Formula & Case & Theory & Remark & Defect-induced initial-state Si 2p core-level shift for one atom 3.8 Å from the defect center [eV] & Defect-induced initial-state Si 2p core-level shift for one atom 3.9 Å from the defect center [eV] & Defect-induced initial-state Si 2p core-level shift for one atom 4.2 Å from the defect center [eV] \\
\hline
model 2 of the SiO2/Si(001) interface & interstitial H (charge +1; 1.9 Å into the Si from the interface; nearest its centre are H at 0.0 Å, Si at 1.6 Å and Si at 1.7 Å) in a stack & PBEsol on HSE06 geometries & atoms' shifts narrowly missed their lab check; one small model of the interface & 0.37 & 0.46 & 0.42 \\